Computed values

Formula	Symmetry	Case	Method	Result
In2Al2PSb3	Cm	(010) surface, 10.9 Å film	HSE06	theoretical band gap 1.28 eV
ScPd	Cmcm	(001)-oriented surface, 8.9 Å film	r2SCAN	density of electronic states g(E) within roughly 0.2 eV on either side of the Fermi level 0.874 states/eV per atom